Computed values

1. aqueous complexation of the [Cu(H2O)4]⁺ cation by the C3H6NO2⁻ anion to produce [Cu(C3H6NO2)(H2O)] + 3 H2O, ligand, in any protonation state: β-alaninate: PBE0-D3(BJ)/SMD//B3LYP-D4 with 12 explicit outer waters (remark: the same calculation in ωB97M-V/SMD missed its lab check; the method's mean absolute error on like measurements is 2.2 log units) log K for binding at 25 °C 7.6
2. solid Co(C6H10)(C5H5) (C6H10 has SMILES C=CCCC=C), molecular crystal, space group Pc, 2 formula units per primitive cell, an ordered model of a disordered crystal: rev-vdW-DF2 Co-C bond length (avg.) 2.052 Å, minimum intermolecular C–H distance 2.62 Å, shortest nonbonded H...H distance between molecules 2.14 Å, shortest nonbonded C...C distance between molecules 3.49 Å, minimum intermolecular Co–C distance 3.92 Å
3. Ce-doped polar orthorhombic (Pca2_1) ZrO2 with Ce on 6.25% of cation sites, the dopants filling adjacent cation planes normal to the polar phase's c axis in turn, Zr30Ce2O64 simulation cell under stress-free conditions, homogeneous 180° switching through the Pbcm structure with oxygen crossing the metal-atom planes: DFT-LDA (remark: not checked against measurements) switching barrier E_b 129.3 meV per formula unit, total energy change on polarization reversal with the dopant configuration frozen -0.1 meV per formula unit, P_s along c (ΔP/2) 68.4 μC cm⁻²
4. zinc-blende SiGe, Se_Si center, ordered-alloy cell, N↑ − N↓ equivalent to 0 μB with defect charge +2 and 1 μB with defect charge +1: HSE (remark: such barriers missed their lab check, and real ones can be far lower) classical hole trapping barrier from configuration-coordinate potential energy curves, defect charge +1 before capture 1.35 eV, activation barrier for capture of a hole at charge +1, Marcus model 1.26 eV